With WC, we obtain for the (100) surface of WRh2Cu (I4/mmm) (7.7 Å film) a density of states N(E) averaged over approximately EF ± 0.2 eV of 1.028 states/eV per atom.
Calculations on CsRbLi2Cd2Te4 (C222) with DFT (r2SCAN) yield a S-wave velocity of the polycrystalline material of 1.535 km s⁻¹ and a Debye temperature ΘD from the average sound velocity of 157.3 K.
With HSE12s, we obtain for a NaKCsP(10-10) slab (P-3m1, No. 164) (9.0-Å-thick slab) a calculated bandgap of 0.41 eV.
Calculations on a neutral Zn monovacancy (V_Zn) in MnZnY2O6 (C2/m, No. 12) (supercell of 40 atoms) with hybrid DFT (HSE06) yield a calculated maximum bandgap in the neighbourhood of the Fermi energy of 3.007 eV, a calculated HOMO-LUMO gap of 0.000 eV, a net spin magnetic moment per cell of 10 μB and a maximum spin magnetic moment on a single atom of 2.745 μB.
Calculations on substitutional In on the Cd site (In_Cd) (site 5 of 5) in ZnCd5Se5Te (Pmm2, No. 25) (1 of 10 replaced) with optB86b-vdW (remark: doubtful) yield a net spin magnetic moment per cell of 0.066 μB and a maximum spin magnetic moment on a single atom of 0.014 μB.
Calculations on Al2Pt2Co2NbTi (C222, No. 21) with DFT (LDA) yield a calculated bandgap of 0.00 eV.
Calculations on a neutral O monovacancy (V_O) (site 4 of 4) in Cr2SrBa2O8 (R3m, No. 160) (supercell of 26 atoms) with DFT (r2SCAN) yield an average outward displacement of the defect's nearest neighbors of 0.447 Å and a largest displacement magnitude among host-lattice atoms of 0.456 Å.
Calculations on Ir2SrAs2 (I4/mmm, No. 139) with DFT (r2SCAN) yield a length of lattice vector a of 4.053 Å and a lattice parameter c of 12.27 Å.
Calculations on neutral Mg on the Zr site (Mg_Zr) in Cu4ZrMg (F-43m, No. 216) (supercell of 24 atoms) with hybrid DFT (HSE06) yield a density of states N(E) averaged over approximately EF ± 0.4 eV of 0.366 states/eV per atom.
Calculations on neutral Se on the Te site (Se_Te) (site 4 of 4) in Zn2Hg3SeTe4 (Imm2, No. 44) (30-atom supercell, elemental reference states) with DFT-PBEsol yield a formation energy E_f of -0.25 eV.
With HSE03, we obtain for Cu4Hf3SiGe (P-6, No. 174) a calculated bandgap of 0.00 eV.
Calculations on BiY6Se5 (C2/m, No. 12) with DFT-PBEsol yield a ΔHf of -1.69 eV/atom.
With hybrid DFT (HSE06), we obtain for CuPSe (Pnma, No. 62) a density of states N(E) averaged over approximately EF ± 0.4 eV of 0.062 states/eV per atom.
With PET-OMAD-S (machine-learned potential), we obtain for In2Rh (P-62m, No. 189) (remark: without LO-TO splitting) a highest Γ-point phonon frequency of 197 1/cm.
Calculations on MoTi5Si2 (P-4m2, No. 115) with DFT (r2SCAN) yield a ΔHf of -0.47 eV/atom.
With hybrid DFT (HSE06), we obtain for a neutral Sc monovacancy (V_Sc) (site 3 of 3) in Sc5NO5 (C2/m, No. 12) (33-atom supercell, elemental reference states) (remark: doubtful: it includes the strain energy of another functional's geometry) a formation energy E_f of 1.70 eV.
Calculations on Ga4InP4As (Cm, No. 8) with DFT-PBEsol yield a ΔHf of -0.34 eV/atom.
With r²SCAN+rVV10, we obtain for a NiCoGe(10-10) slab (P-62m, No. 189) (5.7-Å-thick slab) a total magnetic moment per atom of 0.61 μB/atom.
With DFT (r2SCAN), we obtain for a neutral Ag vacancy (site 6 of 6) in BaAg10Zn2 (P-1) (26-atom cell) an average outward displacement of the defect's nearest neighbors of -0.014 Å and a largest displacement magnitude among host-lattice atoms of 0.203 Å.
Calculations on Ir (P63/mmc, No. 194) with optPBE-vdW yield a density of states N(E) averaged over approximately EF ± 0.2 eV of 1.031 states/eV per atom and an average Fermi velocity of 5.591 10⁵ m/s.
Calculations on a ZnCoY2(110) slab (Fm-3m, No. 225) (12.0-Å-thick slab) with r²SCAN+rVV10 (remark: doubtful: it includes the strain energy of another functional's geometry) yield a surface energy σ of 1.37 J m⁻².
Calculations on N substituting for O in UOTe (P4/nmm) (1 in 8) with rVV10+U yield a density of states N(E) averaged over approximately EF ± 0.4 eV of 0.235 states/eV per atom, a spin polarization near EF of -2.02 %, a net spin magnetic moment per cell of 16.2 μB and a maximum spin magnetic moment on a single atom of 1.708 μB.
With HSE06+D3(BJ), we obtain for In8Te4Se3S (P3m1, No. 156) a calculated maximum bandgap in the neighbourhood of the Fermi energy of 0.770 eV and a calculated HOMO-LUMO gap of 0.770 eV.
Calculations on substitutional In on the Pt site (In_Pt) in L10 PtCo (P4/mmm, No. 123) (dopant: In, 6.25%) with DFT-PBEsol yield a density of states N(E) averaged over approximately EF ± 0.4 eV of 1.184 states/eV per atom, a spin polarization near EF of -57.20 %, a net spin magnetic moment per cell of 34.27 μB and a maximum spin magnetic moment on a single atom of 1.848 μB.
Calculations on a Ga2CuPdBa(110) slab (P4/nmm, No. 129) (6.5-Å-thick slab) with DFT (r2SCAN) yield a density of states N(E) averaged over approximately EF ± 0.2 eV of 0.419 states/eV per atom.
Calculations on a Co3ZrHf2(110) slab (P4/mmm, No. 123) (4.4-Å-thick slab) with DFT (r2SCAN) yield a density of states N(E) averaged over approximately EF ± 0.2 eV of 0.759 states/eV per atom, a spin polarization near EF of -26.98 % and a maximum spin magnetic moment on a single atom of 0.909 μB.
Calculations on Ca2CdSbBi (Cmc21) with DFT-PBEsol yield an incompressibility of 38 GPa.
With r²SCAN+rVV10+SOC, we obtain for substitutional Nb on the Ta site (Nb_Ta) (site 2 of 2) in VTi2Ta3C6 (P-1, No. 2) (1 of 6 replaced) (remark: doubtful: it includes the strain energy of another functional's geometry) a substitution energy of 0.17 eV.
Calculations on an IrBa2O3(010) slab (Immm, No. 71) (6.0-Å-thick slab) with SG4 yield a density of states N(E) averaged over approximately EF ± 0.2 eV of 0.694 states/eV per atom.
With r²SCAN+rVV10, we obtain for the (010) surface of BaBi2O6 (Fddd) (8.1 Å film) an electron affinity of 4.95 eV.
Calculations on Y4N2Te3 (C2/m, No. 12) with PET-MAD-S 1.6 (machine-learned potential) yield a ΔHf of -1.83 eV/atom.
Calculations on Sc substituting for Hf in HfPt2Ni (P4/mmm) (1 in 8) with DFT (r2SCAN) yield a substitution energy of -0.38 eV.